Simulation summary

## NaSbN2 (space group R-3m, rhombohedral)
r²SCAN results
electron band mass: 0.21 m_e

## SrS (space group Fm-3m, cubic), at the lattice parameters of CaS
LAK results
electron band mass: 0.38 m_e

## AlB2N3 (space group I-4m2, tetragonal)
GGA-PBEsol results
electron band mass: 0.43 m_e

## CdTe
WC results
electron band mass: 0.05 m_e
experimental value: electron mass = 0.096 m_e (zincblende, 298 K)

## rocksalt BaTe, +2% biaxial strain parallel to (001), zero out-of-plane strain
r²SCAN results
remark: doubtful
electron band mass: 0.40 m_e

## CdGeN2 (space group R-3m), on the lattice of ZnGeN2
GLLB-SC results
electron band mass: 0.20 m_e

## ScInN2 (space group I-42d)
r²SCAN results
electron band mass: 0.45 m_e

## KO3Br (space group R3m, rhombohedral)
GLLB-SC results
electron band mass: 0.74 m_e

## rocksalt BaS (space group Fm-3m, cubic), (001) in-plane biaxial strain of -1%
PW91 results
remark: doubtful
electron band mass: 0.45 m_e

## ordered Mg0.5Hg0.5S (space group P-4m2, tetragonal), under uniaxial strain of -3% in the [001] direction
RPBE+SOC results
electron band mass: 0.18 m_e

## AlAs, ε = -3.6% along [110], all other strain components zero
AM05 results
remark: doubtful
electron band mass: 0.31 m_e
experimental value: unstrained AlAs (zinc blende, F-43m): electron mass = 0.71 m_e (density-of-states)

## NaNCO (space group R3m, rhombohedral), +1.5% biaxial strain parallel to (0001), zero out-of-plane strain
mBJ results
electron band mass: 0.71 m_e

## cubic BAs, (001) in-plane biaxial strain of +2%
GGA-PBE results
electron band mass: 0.31 m_e

## wurtzite BN, [11-20]–[0001] shear strain: +1.5%
non-SCC DFTB (tight binding) results
electron band mass: 0.71 m_e

## anatase TiO2 (space group I41/amd), -1% biaxial strain in the (001) plane
GFN1-xTB (tight binding) results
remark: doubtful
electron band mass: 1.01 m_e
experimental value: unstrained TiO2 (anatase, I41/amd): electron mass = 1 m_e (approximate)

## CuBr (space group P63mc)
GGA-PBE results
electron band mass: 0.13 m_e
experimental value: CuBr (cubic (Td), F-43m): electron mass = 0.25 m_e (single crystal)

## NaTaN2 (space group R-3m, rhombohedral), (11-20) in-plane biaxial strain of -1.6%
rev-vdW-DF2 results
remark: doubtful
electron band mass: 0.60 m_e

## CaZnO2 (space group I41/amd, tetragonal)
GGA-PBEsol results
electron band mass: 0.34 m_e

## zincblende CdS, (111) in-plane biaxial strain of -2.25%
DFT-LDA results
electron band mass: 0.12 m_e
experimental value: unstrained CdS (phase not stated): electron mass = 0.21 m_e (weighted average over directions)

## rutile SnO2 (space group P42/mnm), +1.5% biaxial strain in the (001) plane
optB86b-vdW results
electron band mass: 0.17 m_e
experimental value: unstrained SnO2 (P42/mnm): electron mass = 0.3 m_e (density-of-states)

## ordered Sn0.25Si0.75O2 (space group Immm, orthorhombic)
r²SCAN results
electron band mass: 0.36 m_e

## ordered Mg0.5Zn0.5O (space group P4/mmm, tetragonal), (001) in-plane biaxial strain of -1.2%
MS2 results
electron band mass: 0.24 m_e

## rhombohedral KNbO3, (0001) in-plane biaxial strain of -0.75%
GGA-PBEsol results
electron band mass: 0.61 m_e

## B3 AlP
LDA+SOC results
electron band mass: 0.31 m_e